Computed values

- 4H-SiC (space group P63mc), P on C's site next to a vacancy of C, 4H polytype, charge +1, Cs symmetry: PBEsol at r2SCAN's lattice ⟨d(P–Si)⟩ over 3 Si neighbors of the defect P 2.175 Å
- zinc-blende Si0.5Ge0.5, nearest-neighbor P(Ge)–Sb(Si) pair, ordered alloy phase, net charge 0, trigonal (C3v) defect symmetry: RPBE at r2SCAN's lattice mean bond length d_P–Si from the defect P to its 3 nearest Si atoms (64-atom host supercell, 1×1×1 k-mesh) 2.259 Å